{"formula": "monoclinic hafnium(IV) oxide", "sg": "P2₁/c, #14", "case": "Niᵢ defect, charge +3, spin 1/2, about C1 symmetry, nucleus: Ni with 4 O at 1.83 Å and 2 Hf at 2.56 to 2.61 Å, part of the defect and with the most spin", "xc": "HSE", "remark": "transition-metal guests' couplings missed their lab check; the orbital term is left out, and may be large", "⁶¹Ni anisotropic hyperfine coupling (A_∥ − A_iso)/2 [MHz]": -67.6}
{"formula": "4H-carborundum", "case": "Ni_Si defect, 4H polytype, charge -2, spin 1, on the hexagonal site of Si, about C3v symmetry, nucleus: Ni with 4 C at 2.01 to 2.03 Å, part of the defect and with the most spin", "xc": "PBEsol on HSE06 geometries", "remark": "transition-metal guests' couplings missed their lab check; the orbital term is left out, and may be large", "⁶¹Ni anisotropic hyperfine coupling (A_∥ − A_iso)/2 [MHz]": 18.9}